DFT results

Task: estimate the B3PW91 result for triclinic Cd1 Hg1 Mg2 Se2 Te2 [P1] (remark: doubtful: it includes the strain energy of another functional's geometry).
Answer: ΔE_mix vs. I-4 Mg2CdHgTe4 and I-4 Mg2CdHgSe4 7.690 meV atom⁻¹

Q: What does HSE06 give for Mg2CdHgTe3Se [P1] (remark: doubtful: it includes the strain energy of another functional's geometry)?
A: The ΔE_mix vs. I-4 Mg2CdHgTe4 and I-4 Mg2CdHgSe4 is 6.386 meV atom⁻¹.